Simulation summary

With HSE06, we obtain for a substitutional silver impurity at the magnesium site (Ag_Mg) in ordered Mg0.25Zn0.75Se (space group P-43m) (alloy with an ordered atomic arrangement) a distance from the Ag atom to its nearest neighbour, Se (charge +1) of 2.52 Å, a displacement of the Ag atom from the lattice site (charge +1) of 0.14 Å, a distance from the Ag atom to its nearest neighbour, Se (charge 0) of 2.56 Å, a displacement of the Ag atom from the lattice site (charge 0) of 0.02 Å, a distance from the Ag atom to its nearest neighbour, Se (charge -1) of 2.58 Å and a displacement of the Ag atom from the lattice site (charge -1) of 0.01 Å.